Simulation summary

At the TASK level, B on Si's site near the interface of SiO2 on Si(001) (model 2) (8.0 angstroms inside the silicon from interface 1) (remark: one site in one model; shallow levels aren't counted) shows a Fermi-level-independent charge state within the band gap of Si of -1 e.
At the hybrid DFT (HSE06) level, a nearest-neighbor O_i–Ta_Hf pair in hafnium zirconium oxide HfZrO4 (Pc) (polar orthorhombic phase, Hf and Zr in alternate (001) planes, charge -2, spin 1/2, about C1 symmetry, nucleus: O with 1 Ta at 2.03 Å, 1 Hf at 2.12 Å and 1 Zr at 2.18 Å, 2.03 Å from the atom with the most spin) shows a Fermi contact hyperfine coupling a_iso of ¹⁷O of 0.42 MHz, an anisotropic ¹⁷O hyperfine coupling constant b (A∥ = a + 2b) of -4.90 MHz, an oxygen-17 quadrupole coupling constant (QCC) of 2.47 MHz, an EFG asymmetry parameter η of 0.33, a ∫(ρ↑ − ρ↓) dV over the atom's Voronoi cell of 0.045 electrons and a spin-up minus spin-down p occupation in the atom's PAW sphere of 0.014 electrons.
According to DFT (r2SCAN), diffusion of the interstitial B along the (112)[1-10] symmetric tilt grain boundary in C11b WSi2 (remark: not checked against measurements; a path might leave an antisite behind) has a ΔEm ([1-10]) of 2.73 eV, a ΔEm ([11-1]) of 2.04 eV, a minimum migration barrier over directions, relative to the bulk value of 0.31 eV and a migration barrier in the easiest direction minus the bulk's, plus the segregation energy of -1.54 eV.
According to HISS, Cl on O's site in amorphous Ga2O3 (at an O site originally bonded to Ga at 1.81 Å, Ga at 1.89 Å, Ga at 1.90 Å) (remark: a learned potential made the glass; not checked against measurements; one site in one model; includes a lasting rearrangement of the glass) has a Fermi level, counted upwards from the conduction band minimum, at which the ion takes two electrons and parts into a neutral O vacancy and a distant ion (charge +1) of -0.64 eV.